{"formula": "gaseous Au(N2)", "case": "name: (dinitrogen)gold", "xc": "G0W0@ωB97X-D3(BJ)//ωB97X-D3(BJ)", "remark": "not checked against measurements", "binding energy of the occupied level numbered 1 from the HOMO, degenerate sets counted once [eV]": 8.8, "binding energy of the occupied level numbered 2 from the HOMO, degenerate sets counted once [eV]": 10.8, "binding energy of the occupied level numbered 3 from the HOMO, degenerate sets counted once [eV]": 11.1, "binding energy of the occupied level numbered 4 from the HOMO, degenerate sets counted once [eV]": 15.7, "binding energy of the occupied level numbered 5 from the HOMO, degenerate sets counted once [eV]": 16.9, "binding energy of the occupied level numbered 6 from the HOMO, degenerate sets counted once [eV]": 19.1}